We ran DFT-r2SCAN on the YPtSbO6 (10-12) surface in No. 163 (remark: on (10−12), O nearest to Pt, H to O) and found that its energy barrier for H2O dissociation from the molecularly adsorbed state with the chosen functional is 0.11 eV.